Simulation summary

Crystal & Symmetry & Functional & Mean density of states in a window of roughly ±0.2 eV centred on E$_{F}$ [states/eV per atom] \\
\hline
I2 N2 Nb1 W1 & Cm & r2SCAN+rVV10 & 0.271 \\